Calculated properties

Calculations on the reaction Mo((CH3)3CNH)((CH3)3CN)N* → Mo((CH3)3CN)N* + (CH3)3CNH* on Mo/N-terminated β-Mo2N(001) with RPBE//rev-vdW-DF2 (remark: this method puts whole depositions too far uphill; the program warned about an electronic state) yield an energy of reaction with all species adsorbed separately of 0.75 eV.
Calculations on an O atom (bonded to 1 Si at 1.58 Å and 1 Hf at 2.06 Å with an angle of 98°; 5.4 Å from the defect's centre; 0.6 Å into the amorphous SiO2 from the interface) at an O vacancy with added H (charge -1; 0.3 Å into the amorphous SiO2 from the interface) in a stack of interface model of orthorhombic Hf0.5Zr0.5O2(100) on a-SiO2 with HSE06 ΔSCF (remark: atoms' shifts narrowly missed their lab check; one small model of the interface; the alloy is an ordered stand-in; atoms move off their sites) yield an O 1s CLS vs. the same atom with the defect absent of -0.19 eV.
With HSE06-D3(BJ)//r²SCAN+rVV10, we obtain for the reaction CH3* + H* → CH4(g) (recombinative desorption) at facing atoms of two dimer rows (Ge-CH3 and Ge-H) on Si(001)-(2×1), bare except at the reaction site (cell cross-section 2.36 nm² parallel to the surface) (remark: not checked against measurements; a bare dimer is flat rather than buckled in some state; a state with two lone dangling bonds may have a lower, spin-polarized form; its electronic state is in doubt) an energy of reaction to the adsorbed products (desorption not included) of 1.15 eV.
With DD-PBE0 on HSE06 geometries, we obtain for a Zn–Zr defect pair (ZnAl–ZrAl) in aluminium nitride (AlN) (charge +1, spin 1/2, about Cs symmetry, nucleus: Al with 4 N at 1.87 to 1.90 Å, 1.9 Å from the atom with the most spin) a ²⁷Al CQ of 4.65 MHz and a net spin within the atom's Voronoi cell of -0.002 electrons.
Calculations on the band of the O-H stretch of OH bonded to Ga (one mode per cell) at the reacting site before the step O-H* + O-SiH2(NEt2)* → (O)2SiH2* + HNEt2 (earlier: SiH2(NEt2)2 binds at O-H and loses NEt2 as HNEt2) on amorphous InGaZnO4 with 6.9 OH per nm² (1.2 nm² cell) with rev-vdW-DF2 (remark: such values missed their lab check in r2SCAN+rVV10; one small patch, and a learned potential made the glass) yield a harmonic normal-mode frequency of 3662 cm⁻¹.
With G0W0@ωB97X-D3(BJ)//ωB97X-D3(BJ), we obtain for gaseous AlHMe2 (name: hydridodimethylaluminium (DMAH)) (remark: not checked against measurements) an ionization energy of occupied level 2, counted from the highest, degenerate levels grouped of 10.7 eV, an ionization energy of occupied level 3, counted from the highest, degenerate levels grouped of 13.8 eV, an ionization energy of occupied level 4, counted from the highest, degenerate levels grouped of 13.9 eV, an ionization energy of occupied level 5, counted from the highest, degenerate levels grouped of 14.2 eV and an ionization energy of occupied level 6, counted from the highest, degenerate levels grouped of 22.0 eV.
Calculations on the reaction CH3* → CH3(g) (desorption of a radical) at a surface In atom on otherwise clean InP(111)A-2×2 (an adjacent P free of adsorbates, cell area 1.80 nm²) with rev-vdW-DF2//r²SCAN+rVV10 (remark: not checked against measurements) yield a desorption energy, ΔE_des of 1.17 eV.
Calculations on a Ga atom (bonded to 4 O; 3.42 Å from the defect) at an O vacancy with one H 3.4 Å away (charge -1; as H on metal; the missing O was bonded to 2 In, 1 Ga and 1 Zn; the metals nearest to the vacant site are In at 1.5 Å, In at 1.8 Å, In at 2.6 Å, In at 2.8 Å and Ga at 3.4 Å) in amorphous In-Ga-Zn-O (In:Ga:Zn = 2:3:1) with r2SCAN (remark: not checked against measurements; a learned potential made the glass; metals trap two of the electrons, and in HSE06 such forms are almost never as stable as charge +1; without the cell's charged background, about 0.2 eV higher per unit of positive charge; with the core hole its sign may differ) yield an initial-state Ga 1s binding energy relative to the average for gallium in the defect-free film of 0.45 eV and a defect-induced initial-state shift in the Ga 1s binding energy of the same atom of 0.12 eV.
Calculations on a Ga atom (bonded to 5 O; 3.70 Å from the defect) at an O vacancy holding one H (charge +1; as H on metal; the missing O was bonded to 3 Ga; nearest metals Ga at 1.9 Å, Ga at 2.2 Å, Ga at 2.6 Å, Ga at 2.7 Å and Ga at 2.9 Å) in non-crystalline Ga2O3 with r2SCAN (remark: not checked against measurements; a learned potential made the glass; without the cell's charged background, about 0.2 eV higher per unit of positive charge; with the core hole its sign may differ) yield an initial-state Ga 1s binding energy relative to the average for gallium in the defect-free film of 0.02 eV and a defect-induced initial-state shift in the Ga 1s binding energy of the same atom of -0.02 eV.
Calculations on the 9 non-hydroxyl O atoms (those within 4 Å of the defect) at interstitial H (charge -1; as a hydroxyl; nearest metals Zn at 2.3 Å, Zn at 2.4 Å, Zn at 2.5 Å, In at 2.5 Å and Zn at 2.8 Å) in amorphous In-Ga-Zn-O (In:Ga:Zn = 5:1:6) with r2SCAN (remark: not checked against measurements; a learned potential made the glass; it may ionize in a larger cell; metals trap two of the electrons, and in HSE06 such forms are almost never as stable as charge +1; without the cell's charged background, about 0.2 eV higher per unit of positive charge) yield an average O 1s XPS binding-energy shift (initial-state approximation, referenced to the same atoms without the defect) of -0.14 eV.
With r²SCAN-D4//ωB97X-D3(BJ), we obtain for the gas-phase dissociative ionization e⁻ + NiF(iPr-amd) → NiF⁺ + iPr-amd + 2 e⁻ (iPr-amd: N,N'-diisopropylacetamidinato) (remark: not checked against measurements) a thermochemical onset at 0 K of 13.27 eV.
With LAK on r²SCAN geometries, we obtain for an O atom (bonded to 3 Ga at 1.80 to 2.20 Å) in amorphous In-Ga-O with In:Ga = 1:2 (defect-free quenched configuration #4) (remark: such values missed their lab check; a learned potential made the glass) an oxygen-17 quadrupolar coupling C_Q of -3.90 MHz.
Calculations on boron trapped by the iridium vacancy in tetragonal iridium(IV) oxide (IrO2) (#136) with RPBE on rescaled r²SCAN geometries (remark: not checked against measurements) yield a log₁₀ cv for 50% B trapping at 100 °C (cv in vacancies per host atom) of -54.6, a log₁₀ cv for 50% B trapping at 400 °C (cv in vacancies per host atom) of -30.6 and a log₁₀ cv for 50% B trapping at 800 °C (cv in vacancies per host atom) of -19.5.
Calculations on one Br atom on free-standing monolayer 1H-MoS2 with two S vacancies, one in each face and as close as they can be with transition-state theory on r²SCAN+rVV10 (remark: not checked against measurements; bonds of the sheet break open; new bonds form within the sheet; the atom probably desorbs more easily than it passes; rough, by a factor of ten or more; no tunnelling) yield a log10 k (k in s⁻¹) for crossing the sheet's penetration barrier at 25 °C, starting from the landing site of -54.7, a log10 k₀ (s⁻¹) for barrier crossing through the sheet from the landing site at 25 °C of 12.4, a log10 k (k in s⁻¹) for crossing the sheet's penetration barrier at 400 °C, starting from the landing site of -17.3 and a log10 k₀ (s⁻¹) for barrier crossing through the sheet from the landing site at 400 °C of 12.4.
With r2SCAN, we obtain for a Zn atom (with a share of the trapped electrons; neighbours O at 1.96, 1.99 and 2.00 Å; nearest metal Zn at 2.72 Å; 3.24 Å from the defect) at an O vacancy holding one H (charge -1; as H on metal; the missing O was bonded to 2 In and 2 Zn; nearest metals Zn at 1.9 Å, In at 2.1 Å, In at 2.3 Å, Zn at 2.7 Å and Zn at 3.2 Å) in amorphous In-Zn-O with In:Zn = 1:2 (remark: such values missed their lab check; a learned potential made the glass; it may ionize in a larger cell; metals trap two of the electrons, and in HSE06 such forms are almost never as stable as charge +1) a C_Q (e²qQ/h) of ⁶⁷Zn of -7.4 MHz and an asymmetry ηQ of the quadrupole coupling tensor of 0.11.
With rev-vdW-DF2, we obtain for Al(CH3)ClF adsorbed on Al/Ru-terminated RuAl(110) a shortest Al–Ru bond length between adsorbate and surface of 2.57 Å, a shortest Al(adsorbate)–Al(surface) bond length of 2.77 Å, a shortest Cl–Ru bond length between adsorbate and surface of 2.51 Å, a shortest F–Al bond length between adsorbate and surface of 1.97 Å, an intra-adsorbate Al–C bond length of 1.96 Å and an intra-adsorbate C–H bond length of 1.10 Å.